Computed values

Crystal & Symmetry & System & Functional & Remark & Magnetic moment per atom [Bohr magnetons per atom] \\
\hline
Ti3Pd4In2 & #164 & (10-10)-oriented surface, 7.7 Å film & DFT (PBEsol) & - & 0.09 \\
CoO & #186 & (10-10)-oriented surface, 4.7 Å film & DFT (PBEsol) & not the ground state & 1.05 \\